{"compound": "intermetallic NaMn2AgBi2", "space_group": "P4mm, No. 99", "method": "r²SCAN+rVV10", "ΔHf [eV per atom]": -0.1}
{"compound": "TlHgF2", "space_group": "P4/nmm", "method": "r²SCAN+rVV10", "ΔHf [eV per atom]": -1.6}
{"compound": "V2MoO6 (vanadium molybdenum oxide)", "space_group": "P4_2/mnm, No. 136", "method": "r²SCAN+U", "ΔHf [eV per atom]": -2.3}
{"compound": "Eu2OsIr3Si4 (europium osmium iridium silicide)", "space_group": "P-4m2, No. 115", "method": "DFT (PBE)", "ΔHf [eV per atom]": -0.9}
{"compound": "CeCo9Si4 (cerium cobalt silicide)", "space_group": "I4/mcm, No. 140", "method": "r2SCAN meta-GGA", "ΔHf [eV per atom]": -0.4}
{"compound": "Li2EuSiO4", "space_group": "I-42m, No. 121", "method": "DFT (PBE)", "ΔHf [eV per atom]": -2.6}
{"compound": "La3SbTe3", "space_group": "C2, No. 5", "method": "r2SCAN meta-GGA", "ΔHf [eV per atom]": -1.8}
{"compound": "SrMn2O4", "space_group": "Ama2", "method": "DFT (PBEsol)", "ΔHf [eV per atom]": -2.0}